According to SevenNet-0 (machine-learned potential), Pb2SnHfO6 in P4mm (remark: without LO-TO splitting) has a maximum zone-center phonon frequency (no LO-TO splitting) of 739 cm^-1.
According to SevenNet-0 (machine-learned potential), fluorite-type PtGa2 in Fm-3m (+0.8% biaxial strain in the (001) plane) (remark: without LO-TO splitting) has a maximum zone-center phonon frequency (no LO-TO splitting) of 143 cm^-1.
At the PET-OMat-S (machine-learned potential) level, Hf2VNbO8 in Pmm2 (remark: without LO-TO splitting) shows a maximum zone-center phonon frequency (no LO-TO splitting) of 686 cm^-1.
At the r2SCAN meta-GGA level, YAu2Tl in Fm-3m (under 0.5 GPa pressure) (remark: without LO-TO splitting) shows a maximum zone-center phonon frequency (no LO-TO splitting) of 125 cm^-1.
According to DFT (PBEsol), cristobalite-type BAsO4 ((110) plane strained biaxially by +0.75%) (remark: without LO-TO splitting) has a maximum zone-center phonon frequency (no LO-TO splitting) of 941 cm^-1.
According to rigid-ion Morse (force field), Li2MnO2 in P-3m1 (+1% uniaxial strain along [0001]) (remark: without LO-TO splitting) has a maximum zone-center phonon frequency (no LO-TO splitting) of 628 cm^-1.
At the MEAM (force field) level, Co4NiAl5 in P4/m (remark: without LO-TO splitting) shows a maximum zone-center phonon frequency (no LO-TO splitting) of 413 cm^-1.
At the Stillinger-Weber (force field) level, HgZn5Te6 in Pm (remark: without LO-TO splitting) shows a maximum zone-center phonon frequency (no LO-TO splitting) of 275 cm^-1.